Simulation summary

PBEsol ΔSCF on r2SCAN+rVV10 geometries run on bare Ru(0001), surface Ru atom (bonded to H and 9 Ru; level with the adsorbate-free surface's top heavy atom; one of 2 alike) beside the adsorbed product of the step BH3 → BH2* + H*, coverage 0.99 per nm² (remark: its lab check passed, but had no case like this; the product may have lower forms) finished: core-level Ru 3d5/2 binding energy (from the Fermi level, calibrated to one measured line) = 279.72 eV, core-level Ru 3d5/2 binding-energy shift (relative to the substrate's own line) = -0.28 eV